Task: estimate the G0W0+BSE result for Ca$_{3}$Li$_{2}$Mg$_{2}$P$_{4}$ (space group P-3m1, #164).
Answer: median optical transition energy E$_{med}$ 4.779 eV